| crystal | system | method | V/N [Å³ per atom] |
|---|---|---|---|
| L12 PtCu3 | biaxially strained by -2% in the (110) plane | EAM (force field) | 12 |